LaPtI [P-3m1] was studied in rVV10 (remark: without LO-TO splitting), where its highest zone-center phonon frequency equals 161 cm⁻¹.

Within r2SCAN, Ga1 Hf2 Sb3 [P-4m2] (at 1.5 GPa) (remark: without LO-TO splitting) is found to have a highest zone-center phonon frequency of 200 cm⁻¹.

Sc6AlN7 [Immm] (-0.8% biaxial strain in the (001) plane) was studied in PET-OMAD-S (machine-learned potential) (remark: without LO-TO splitting), where its highest zone-center phonon frequency equals 701 cm⁻¹.

alpha-tin(II) sulfide [Pnma] (+3% equibiaxial strain in (001), other strain components zero) was studied in HSE06 (remark: without LO-TO splitting), where its highest zone-center phonon frequency equals 304 cm⁻¹.

Mg3 S4 Sn1 [P4/mmm] (+5.4% [100]/[001] shear strain) was studied in PBEsol (remark: without LO-TO splitting), where its highest zone-center phonon frequency equals 304 cm⁻¹.

Within r2SCAN, Pb3Ge2Sn [P3m1] (remark: without LO-TO splitting) is found to have a highest zone-center phonon frequency of 226 cm⁻¹.

Within PBEsol, B1 Na2 O4 Sc1 [I-4] (remark: without LO-TO splitting) is found to have a highest zone-center phonon frequency of 832 cm⁻¹.

Mo1 S1 Se3 Sn1 [P3m1] (at 1.5 GPa) was studied in r2SCAN+rVV10 (remark: without LO-TO splitting), where its highest zone-center phonon frequency equals 320 cm⁻¹.

Ge1 Ni1 Pt1 Si1 [Pmn21] was studied in MACE-MPA-0 (machine-learned potential) (remark: without LO-TO splitting), where its highest zone-center phonon frequency equals 403 cm⁻¹.

Ba1 Co1 Fe1 P2 [I-4m2] was studied in r2SCAN (remark: without LO-TO splitting), where its highest zone-center phonon frequency equals 412 cm⁻¹.

Within PBEsol, CuBiZrS4 [Imma] (at 0.5 GPa) (remark: without LO-TO splitting) is found to have a highest zone-center phonon frequency of 347 cm⁻¹.

Within SevenNet-l3i5 (machine-learned potential), Cu2 Se3 Si1 [Imm2] (remark: without LO-TO splitting) is found to have a highest zone-center phonon frequency of 403 cm⁻¹.